- IGZO in P2/m, Ga vacancy paired with substitutional Hf on the In site (V_Ga–Hf_In), Ga and Zn ordered in rows, charge -1, spin 1/2, on the In site with 6 O at a mean 2.19 Å, about C1 symmetry, nucleus: Zn with 4 O at 1.95 to 2.00 Å, 1.96 Å from the atom with the most spin, the higher in isotropic coupling's size of 2 such: r2SCAN on HSE06 geometries (remark: the isotropic part lacks core polarization) isotropic ⁶⁷Zn hyperfine coupling a -20.0 MHz, axial ⁶⁷Zn hyperfine coupling b (A∥ = a + 2b) -2.68 MHz
- wurtzite-structure GaN with 18.8% cation-site occupancy by silicon and 6.25% charge-compensating metal-site vacancies, 0 GPa, Ga₃₆Si₉N₄₈ quasirandom supercell, single configuration: HSE06 (remark: not checked against measurements) static permittivity perpendicular to c (at fixed strain) 9.17, static permittivity along c (at fixed strain) 10.29
- hydroxylated bixbyite In₂O₃(111), OH_br density = 3.4 nm⁻² (br = bridging), reaction OH* + EtSH → SEt* + H2O (surface group's replacement), 1.78 nm² supercell: ωB97M-V//r2SCAN+rVV10 (remark: not checked against measurements; a barrierless path may exist; a higher saddle may lie on the way; the saddle covers only a later part of the step) activation barrier (from the start of the path) 0.24 eV, transition-state energy (relative to the separated reactants) -0.96 eV, reverse barrier (from the adsorbed products) 0.45 eV, overall barrier (largest rise from any state to a later one, desorption included) 0.73 eV
- gaseous CF3NO, name: trifluoronitrosomethane: ωB97M-V//ωB97X-D3(BJ) O 2p share of the orbital emptied by vertical ionization 50 %, N 2p share of the orbital emptied by vertical ionization 27 %, F 2p share of the orbital emptied by vertical ionization 8 %, N 2s share of the orbital emptied by vertical ionization 6 %, root-mean-square radius of the orbital emptied by vertical ionization 1.3 Å